{"compound": "Mn3Fe6Ni4Pt2", "space_group": "P-1", "method": "r2SCAN", "net magnetization [μ_B/atom]": 2.09}